DFT results

Within rev-vdW-DF2//PBE0-D3(BJ), the gas-phase reaction SiI3CH3 → SiI2CH3 + I is found to have a molar reaction enthalpy at 298 K of 277.3 kJ/mol.

the gas-phase reaction MoOCl2 → MoOCl + Cl was studied in ωB97M(2)//PBE0-D3(BJ), where its molar reaction enthalpy at 298 K equals 427.8 kJ/mol.

the gas-phase reaction CH3CHCHCCH → CH2CCHCCH + H2 was studied in RPBE//PBE0-D3(BJ) (remark: not checked against measurements), where its molar reaction enthalpy at 298 K equals 156.3 kJ/mol.

Within CCSD(T)//ωB97X-D3(BJ), the gas-phase silylation MoOF4 + SiH4 → MoO(SiH3)F3 + HF (remark: not checked against measurements) is found to have a ΔH of reaction at 298 K of 84.1 kJ/mol.

the gas-phase reaction AlBr2Cl → AlBrCl + Br was studied in ωB97M-V//PBE0-D3(BJ) (remark: not checked against measurements), where its molar reaction enthalpy at 298 K equals 406.6 kJ/mol.

the gas-phase reaction Mg(OtBu)2 + NH3 → Mg(NH2)(OtBu) + tBuOH was studied in ωB97M(2)//PBE0-D3(BJ) (remark: not checked against measurements), where its enthalpy change of the reaction at 298 K equals 58.6 kJ/mol.

Within CCSD(T)//PBE0-D3(BJ), the gas-phase reaction C2H6 → 2 CH3 is found to have a molar reaction enthalpy at 298 K of 372.4 kJ/mol.

the gas-phase reaction SiCl(CH3)3 + cyclo[NHSiH2NHSiH2] → Si(CH3)3(cyclo[NSiH2NHSiH2]) + HCl (second reactant: a molecular model of a silazane ring of two Si; surface modeled: silicon nitride) was studied in CCSD(T)//ωB97X-D3(BJ) (remark: not checked against measurements; a structure keeps a stray imaginary mode), where its ΔH of reaction at 298 K equals 23.2 kJ/mol.